Simulation summary

Task: estimate the r²SCAN+rVV10 result for a (0 0 1)-oriented In$_2$Se$_5$ surface [Cc] (top layer Se, then Se and In, from the bulk band edges).
Answer: electron affinity (EA) 4.13 eV

Task: estimate the r2SCAN meta-GGA result for a (0 0 1)-oriented orthorhombic lanthanum indium oxide surface [Pnma] (top layer 2 O, then O, from the bulk band edges).
Answer: electron affinity (EA) 2.30 eV

Task: estimate the r²SCAN+rVV10 result for the (001) surface of Mg2HgZn2Se5 [I-4m2] (ending in half a plane of Hg over Se, from the bulk band edges).
Answer: electron affinity (EA) 4.19 eV

Q: What does r2SCAN meta-GGA give for the (001) surface of La2CuS4 [P21/c] (ending in S over Cu, from the bulk band edges)?
A: The electron affinity (EA) is 3.97 eV.

Q: What does HSE06 hybrid DFT give for a (0 1 0)-oriented K$_2$SnSe$_3$ surface [P-1] (top layer K, then Se, from the bulk band edges)?
A: The electron affinity (EA) is 2.15 eV.

Q: What does HSE06 hybrid DFT give for a (10-11)-oriented Y$_3$AlO$_6$ surface [R-3] (top layer a half layer of Y, then O, from the bulk band edges)?
A: The electron affinity (EA) is -0.52 eV.

Q: What does r²SCAN+rVV10 give for a (0 0 1)-oriented Y$_6$RuI$_{10}$ surface [P-1] (top layer I, then I and I, from the bulk band edges)?
A: The electron affinity (EA) is 3.84 eV.

Q: What does HSE06 hybrid DFT give for the (010) surface of monoclinic CuNb2O6 [P21/c] (ending in half a plane of Cu over O, O, Nb, O, O, Nb, O, O, Cu and O, from the bulk band edges)?
A: The electron affinity (EA) is 3.97 eV.

Task: estimate the r2SCAN meta-GGA result for the (001) surface of TmBi2O4Br [P4/mmm] (ending in half a plane of Br over Bi, from the bulk band edges) (remark: 4f levels left out).
Answer: electron affinity (EA) 5.08 eV

Q: What does HSE06 hybrid DFT give for the (1 1 0) surface plane of Ag$_3$(NO$_3$)$_2$(N$_3$) [Cmc2$_1$] (top layer Ag, then O, from the bulk band edges)?
A: The electron affinity (EA) is 2.91 eV.

Task: estimate the HSE06 hybrid DFT result for a (10-11)-oriented alpha-sodium ferrite surface [R-3m] (top layer a half layer of Na, then O, from the bulk band edges).
Answer: electron affinity (EA) 2.11 eV

Q: What does r2SCAN meta-GGA give for the (010) surface of Pb4Zr3TiO12 [Pm] (ending in half a plane of O over PbZrO, from the bulk band edges)?
A: The electron affinity (EA) is 3.15 eV.

Task: estimate the r²SCAN+rVV10 result for a (1 0 2)-oriented MgCd$_2$ZnSe$_4$ surface [I-4] (top layer MgCd$_2$ZnSe$_3$, then Se, from the bulk band edges).
Answer: electron affinity (EA) 4.44 eV

Task: estimate the r2SCAN meta-GGA result for a (0001)-oriented Ca$_6$GaN$_5$ surface [P6$_3$/mcm] (top layer a half layer of Ca, then GaN$_3$, from the bulk band edges) (remark: The ionisation energy lies outside the usual range, so it may be wrong).
Answer: electron affinity (EA) 0.62 eV

Q: What does r²SCAN+U give for the (110) surface of BaCoF4 [Cc] (ending in F over Ba and F, from the bulk band edges)?
A: The electron affinity (EA) is 1.08 eV.

Task: estimate the HSE06 hybrid DFT result for a (0 0 1)-oriented La$_5$Gd$_3$O$_{12}$ surface [P1] (top layer La$_3$GdO$_6$, then LaO$_2$ and O, from the bulk band edges).
Answer: electron affinity (EA) 0.04 eV

Q: What does HSE06 hybrid DFT give for a (1 0 0)-oriented strontium iron niobate surface [Fm-3m] (top layer FeNbO$_4$, then Sr$_2$O$_2$, from the bulk band edges)?
A: The electron affinity (EA) is 3.37 eV.

Q: What does r2SCAN meta-GGA give for the (110) surface of BaZrO3 [I4/mcm] (ending in ZrO2 over BaO, from the bulk band edges)?
A: The electron affinity (EA) is 1.96 eV.

Task: estimate the r2SCAN meta-GGA result for a (0 1 0)-oriented YSc$_3$(BO$_3$)$_4$ surface [P-1] (top layer O, then O and Sc$_2$B$_2$O$_2$, from the bulk band edges).
Answer: electron affinity (EA) 2.67 eV

Q: What does r2SCAN meta-GGA give for the (01-12) surface of Cu4SnP10 [R3m] (ending in half a plane of CuP2 over Sn, from the bulk band edges)?
A: The electron affinity (EA) is 4.60 eV.

Q: What does HSE06 hybrid DFT give for a (0 0 1)-oriented Sn$_2$H$_3$CPO$_3$Cl$_2$ surface [P-1] (top layer Sn, then Cl, from the bulk band edges)?
A: The electron affinity (EA) is 2.15 eV.

Task: estimate the r2SCAN meta-GGA result for a (10-10)-oriented SrCu$_2$GeS$_4$ surface [P3$_2$21] (top layer S, then Cu, from the bulk band edges).
Answer: electron affinity (EA) 3.35 eV

Q: What does r2SCAN meta-GGA give for a (0 0 1)-oriented Na$_3$Ca$_2$BiO$_6$ surface [Fddd] (top layer Na, then CaO$_2$, from the bulk band edges)?
A: The electron affinity (EA) is 2.33 eV.

Q: What does r2SCAN meta-GGA give for a (0 0 1)-oriented Ba$_3$SrMo$_4$O$_{16}$ surface [P1] (top layer Ba, then O, from the bulk band edges)?
A: The electron affinity (EA) is 1.40 eV.

Q: What does HSE06 hybrid DFT give for a (1 0 2)-oriented strontium zincate surface [Pnma] (top layer O, then ZnO, Zn and O, from the bulk band edges)?
A: The electron affinity (EA) is 2.42 eV.

Task: estimate the r2SCAN meta-GGA result for the (110) surface of Y3TaO7 [C2221] (ending in O over 2 O, from the bulk band edges).
Answer: electron affinity (EA) 2.24 eV

Q: What does HSE06 hybrid DFT give for a (11-20)-oriented Sr$_3$MoO$_6$ surface [R-3] (top layer SrO (out of SrO$_2$), then SrO$_2$, 2 O, 2 Mo, 2 O, SrO$_2$, SrO$_2$ and 2 Sr, from the bulk band edges)?
A: The electron affinity (EA) is 1.83 eV.

Task: estimate the HSE06 hybrid DFT result for a (0 1 1)-oriented LiB$_{13}$C$_2$ surface [Imma] (top layer Li, then 2 B, from the bulk band edges).
Answer: electron affinity (EA) 2.54 eV

Task: estimate the r²SCAN+rVV10 result for a (0 1 0)-oriented sodium aluminum iodide surface [Pnma] (top layer a half layer of I, then NaAlI$_2$, from the bulk band edges).
Answer: electron affinity (EA) 2.89 eV

Q: What does r2SCAN meta-GGA give for the (110) surface of Al4C2SeS [I-4] (ending in Al over CS, from the bulk band edges)?
A: The electron affinity (EA) is 3.84 eV.

Task: estimate the r²SCAN+rVV10 result for a (1 0 0)-oriented Ge$_2$SiS$_4$ surface [P2$_1$/c] (top layer Ge, then S, from the bulk band edges).
Answer: electron affinity (EA) 3.30 eV

Q: What does r2SCAN meta-GGA give for the (21-30) surface of AgAlO2 [P63/mmc] (ending in AgO2 over 2 Al, from the bulk band edges)?
A: The electron affinity (EA) is 3.48 eV.